First-principles data

Q: What does r2SCAN+rVV10 give for the reaction Br* + H* → HBr(g) (recombinative desorption) at the two atoms of one dimer (Ge-Br and Ge-H) on Ge(001)-(2×1):H surface, apart from the reacting sites (2.56 nm² cell) (remark: the saddle may be that of another motion)?
A: The zero-point vibrational energy correction to the barrier height is -0.04 eV.

Task: estimate the r2SCAN+rVV10 result for the reaction O-H* + SiH2(NEt2)2 → O-SiH(NEt2)2* + H2 (first ligand exchange) on α-cristobalite SiO2(101) with 4.9 single silanols per nm² (1.63 nm² cell).
Answer: change in zero-point energy from the adsorbed initial state to the transition state -0.08 eV, ZPE contribution to the barrier height measured from the separated reactants -0.08 eV, change in zero-point energy upon adsorption, before any reaction 0.00 eV and zero-point energy correction to the reaction energy (separated reactants to separated products) -0.21 eV

Task: estimate the r2SCAN+rVV10 result for the reaction O-H* + ZrCp(NMe2)3 → O-Zr(C5H5)(NMe2)2* + HNMe2 (first ligand exchange) on hydroxylated monoclinic HfO2(001) with 7.6 bridging OH/nm² (1.06 nm² cell) (remark: crowded by its periodic images).
Answer: change in activation energy on including ZPE, with the adsorbed state as the initial state -0.10 eV and zero-point vibrational energy (ZPVE) correction to the TS energy, relative to the separated reactants -0.02 eV

Task: estimate the r2SCAN+rVV10 result for the reaction Cl* + H* → HCl(g) (recombinative desorption) at neighbouring atoms of two dimers in one row (Si-Cl and Si-H) on otherwise clean silicon(001)-2×1 with one arsenic atom bonded to the first atom as its dimer partner (2.36 nm² cell) (remark: the saddle may be that of another motion).
Answer: zero-point vibrational energy correction to the barrier height -0.06 eV

Q: What does r2SCAN+rVV10 give for the reaction SiHCl3(g) → SiCl3* + H* (dissociative adsorption) at the two atoms of one dimer (bare Ge and bare Ge) on Si(001)-(2×1):H surface, apart from the reacting sites (2.36 nm² cell)?
A: The change in activation energy on including ZPE, with the adsorbed state as the initial state is -0.03 eV, the zero-point vibrational energy (ZPVE) correction to the TS energy, relative to the separated reactants is -0.03 eV, the ZPE(adsorbed state before reaction) − ZPE(separated reactants) is 0.00 eV and the ZPE(product) − ZPE(separated reactants) is 0.00 eV.

Q: What does r2SCAN+rVV10 give for the ligand transfer F* + Si(CH3)4 → CH3* + SiF(CH3)3, which hands CH3 to a top Al atom (originally bonded to 5 F) on α-AlF3(11-20) (1.39 nm² cell)?
A: The ZPE(TS) − ZPE(adsorbed state) is -0.04 eV, the ZPE correction to ETS (referenced to separated reactants) is -0.01 eV, the ZPE correction to E_ads before reaction is 0.02 eV and the zero-point energy correction to the reaction energy, from separated reactants to separated products is -0.02 eV.

Q: What does r2SCAN+rVV10 give for the reaction Co(C5H5)(CO)* → Co(C5H5)* + CO* (further dissociation; following CoCp(CO)2 → Co(C5H5)(CO)* + CO*; the grafted Co is bonded to three Ir of the surface) on bare Ir(111) surface (1.02 nm² cell) (remark: a structure isn't fully relaxed; other bonds change too; the saddle may be that of another motion)?
A: The zero-point contribution to the forward activation energy, from the start of the path is 0.00 eV.

Task: estimate the r2SCAN+rVV10 result for the reaction GaCl3(g) → GaCl2* + Cl* (dissociative adsorption; GaCl2 goes to the Ga atom and Cl to the N atom) at two bonded surface atoms (bare Ga and bare N) on clean (11-20)-oriented GaN surface (1.14 nm² cell) (remark: its electronic state is in doubt).
Answer: change in activation energy on including ZPE, with the adsorbed state as the initial state -0.06 eV and zero-point vibrational energy (ZPVE) correction to the TS energy, relative to the separated reactants -0.02 eV

Task: estimate the r2SCAN+rVV10 result for the ligand transfer O* + CCl4 → O-CCl3* + Cl*, which hands Cl to a top Zr atom (originally bonded to 6 O) on clean m-ZrO2(-111) (1.33 nm² cell) (remark: the saddle may be that of another motion).
Answer: ZPE(TS) − ZPE(adsorbed state) -0.02 eV and ZPE correction to ETS (referenced to separated reactants) 0.01 eV

Task: estimate the r2SCAN+rVV10 result for the reaction Sn (second layer) + Si (top layer) → Sn (top layer) + Si (second layer) (direct exchange between the top two layers; the two bonded atoms swap places directly, with no adatom or vacancy to help) on strained Si(001)-2x1:Cl (−3.0% in-plane, negative for compression) (2.22 nm² cell).
Answer: zero-point vibrational energy correction to the barrier height -0.04 eV and zero-point energy correction to the reaction energy -0.01 eV

Q: What does r2SCAN+rVV10 give for the reaction H(g) + SiH3* → SiH2* + H2(g) (abstraction by a radical) at a surface C atom on 4H-SiC(000-1) with all other surface sites terminated by H (a neighbouring C bears H, 0.98 nm² cell) (remark: the saddle may be that of another motion)?
A: The change in zero-point energy from the adsorbed initial state to the transition state is -0.01 eV and the ZPE contribution to the barrier height measured from the separated reactants is 0.02 eV.

Q: What does r2SCAN+rVV10 give for the reaction H* + H* → H2(g) (recombinative desorption) at the two atoms of one dimer (Si-H and Si-H) on strained Si(001)-2x1:H (−1.5% in-plane, negative for compression) (2.29 nm² cell)?
A: The zero-point vibrational energy correction to the barrier height is -0.10 eV and the change in the reaction energy on including ZPE, with the products fully separated is -0.16 eV.

Task: estimate the r2SCAN+rVV10 result for the etch step (*N)2(*NH)SiH + HF(g) → (*N)2SiHF···*NH2 (HF adding across the Si-N back bond (to *NH)) on (0001)-oriented β-Si3N4 covered by NH2 and NH species at respective areal densities of 6.0 and 6.0 per nm² (1.50 nm² cell).
Answer: ΔE_ZPE, adsorbed reactant to TS 0.06 eV, zero-point vibrational energy (ZPVE) contribution to the transition state energy relative to isolated reactants 0.11 eV, ΔE_ZPE of adsorption into the pre-reaction state 0.05 eV and ZPE correction to ΔE_rxn (product relative to separated reactants) 0.16 eV

Task: estimate the r2SCAN+rVV10 result for the reaction O-H* + O-ZrCl3* → (O)2ZrCl2* + HCl (later ligand exchange; following O-H* + ZrCl4 → O-ZrCl3* + HCl; the grafted Zr is bonded to one O and two OH of the surface) on hydroxylated alpha-Al2O3 (0001) surface with 15.3 bridging OH groups per square nanometre (1.37 nm² cell) (remark: other bonds change too).
Answer: zero-point vibrational energy correction to the barrier height -0.13 eV and change in the reaction energy on including ZPE, with the products fully separated -0.16 eV

Q: What does r2SCAN+rVV10 give for the ligand transfer F* + AlH(CH3)2 → H* + AlF(CH3)2, which hands H to a top Ga atom (originally bonded to 3 F and 2 O) on fluorinated β-Ga2O3(010), with 11.6 F per nm² (1.37 nm² cell) (remark: the surface is metastable, as it has a lower form)?
A: The ZPE(TS) − ZPE(adsorbed state) is -0.02 eV, the ZPE correction to ETS (referenced to separated reactants) is 0.10 eV, the ZPE correction to E_ads before reaction is 0.12 eV and the zero-point energy correction to the reaction energy, from separated reactants to separated products is 0.04 eV.

Task: estimate the r2SCAN+rVV10 result for the reaction MoO2Cl2 → MoO2Cl* + Cl* (dissociative adsorption) on bare Au(111) (1.16 nm² cell) (remark: the saddle covers only a later part of the step).
Answer: change in activation energy on including ZPE, with the adsorbed state as the initial state -0.01 eV and zero-point vibrational energy (ZPVE) correction to the TS energy, relative to the separated reactants -0.01 eV

Task: estimate the r2SCAN+rVV10 result for the reaction H2S(g) → SH* + H* (dissociative adsorption) at the two atoms of one dimer (bare As and bare As) on clean GaAs(001)-c(4×4)β (the dimer is the middle one of its block, 1.28 nm² cell).
Answer: change in activation energy on including ZPE, with the adsorbed state as the initial state -0.05 eV, zero-point vibrational energy (ZPVE) correction to the TS energy, relative to the separated reactants -0.02 eV, ZPE(adsorbed state before reaction) − ZPE(separated reactants) 0.04 eV and ZPE(product) − ZPE(separated reactants) 0.04 eV

Q: What does r2SCAN+rVV10 give for the reaction Cl* + H* → HCl(g) (recombinative desorption) at the two atoms of one dimer (Si-Cl and Si-H) on Si(001)-(2×1) with H on the surrounding sites and one Sb atom in the nearest non-bonded equivalent top-layer site (no H on Sb, 2.36 nm² cell) (remark: the saddle may be that of another motion)?
A: The zero-point vibrational energy correction to the barrier height is -0.05 eV.

Q: What does r2SCAN+rVV10 give for the etch step *TiF2 + HCl(g) → *TiF2-Cl + H (on 1 O) (HCl splitting its H-Cl bond) on rutile TiO2(110) after surface fluorination to a terminal F coverage of 5.2/nm² and a bridging F coverage of 5.2/nm² (at a site where one Ti atom starts bonded to O at 1.86, O at 1.90, O at 1.90, O at 2.02, F at 1.97, F at 1.97 Å, 1.15 nm² cell) (remark: sensitive to the slab's thickness; the surface is metastable, as it has a lower form)?
A: The ZPE(TS) − ZPE(adsorbed state) is 0.00 eV, the ZPE correction to ETS (referenced to separated reactants) is 0.03 eV and the ZPE correction to E_ads before reaction is 0.03 eV.

Q: What does r2SCAN+rVV10 give for the etch step NF3(g) → F (on 1 Re) + NF2 (on 1 Re) (NF3 breaking its N-F bond) on bare Re(0001) surface (1.05 nm² cell)?
A: The ZPE(TS) − ZPE(adsorbed state) is -0.04 eV, the ZPE correction to ETS (referenced to separated reactants) is -0.04 eV, the ZPE correction to E_ads before reaction is 0 eV and the ZPVE correction to ΔE_rxn (product relative to separated reactants) is -0.03 eV.

Q: What does r2SCAN+rVV10 give for the reaction Et* → CH2=CH2* + H* (ligand's decomposition on a metal; following C2H6 → Et* + H) on bare Ru(0001) surface (1.01 nm² cell)?
A: The zero-point vibrational energy correction to the barrier height is -0.15 eV and the zero-point energy correction to the reaction energy is -0.12 eV.

Q: What does r2SCAN+rVV10 give for the reaction O-SiH2I* + H2O → O-SiH2(OH)* + HI (co-reactant's ligand exchange; following O-H* + SiH2I2 → O-SiH2I* + HI; the grafted Si is bonded to one O of the surface) on OH-covered a-InGaZnO4 with 6.9 OH nm⁻² (1.16 nm² cell) (remark: one patch of a glass that a learned potential made)?
A: The zero-point correction to the activation barrier (from an intermediate) is -0.12 eV, the zero-point vibrational energy (ZPVE) correction to the TS energy, relative to the separated reactants is 0.13 eV, the ZPE(adsorbed state before reaction) − ZPE(separated reactants) is 0.11 eV and the zero-point energy correction to the reaction energy from the separated reactants to the separated products is -0.06 eV.

Task: estimate the r2SCAN+rVV10 result for the reaction O-ZnEt* + H2O → O-Zn(OH)* + C2H6 (co-reactant's ligand exchange; following O-H* + ZnEt2 → O-ZnEt* + C2H6; the grafted Zn is bonded to one O and one OH of the surface) on bixbyite In2O3(111) ALD starting surface with 3.4 bridging hydroxyls (OH) per nm² (1.78 nm² cell).
Answer: change in activation energy on including ZPE, with the adsorbed state as the initial state -0.15 eV, zero-point vibrational energy (ZPVE) correction to the TS energy, relative to the separated reactants -0.02 eV, ZPE(adsorbed state before reaction) − ZPE(separated reactants) 0.13 eV and zero-point energy correction to the reaction energy from the separated reactants to the separated products 0.09 eV

Q: What does r2SCAN+rVV10 give for the etch step NF3(g) → F (on 3 Cu) + NF2 (on 1 Cu) (NF3 breaking its N-F bond) on bare Cu(111) surface (0.88 nm² cell) (remark: a structure isn't fully relaxed)?
A: The ZPE(TS) − ZPE(adsorbed state) is -0.05 eV and the ZPE correction to ETS (referenced to separated reactants) is -0.04 eV.